Calculated properties

NH adsorbed on fluorinated α-Al2O3(0001), with 15.3 bridging F per nm², coverage 0.73 per nm², reacted: NHF (with F from the surface, on Al)
functional: RPBE-D3//r2SCAN+rVV10
remark: not checked against measurements; other products may be lower
reactive adsorption energy from the gas (negative if exothermic): -0.49 eV